According to HSE06-D3(BJ)//r²SCAN+rVV10, the reaction O-[C3H9Si]* + InCp → O-In* + [C3H9Si]C5H5 (InCp = (cyclopentadienyl)indium) at a full inhibitor layer of (dimethylamino)trimethylsilane (bound by SiMe3(NMe2) + H* → SiC3H9* + C2H7N; 2.5 per nm²) on amorphous HfO2 with 6.7 OH per nm² (1.19 nm² cell) (remark: not checked against measurements; one patch of a glass that a learned potential made) has an energy of the adsorbed products relative to the separated reactants of 0.34 eV and a ΔEr for non-interacting reactants going to non-interacting products of 0.77 eV.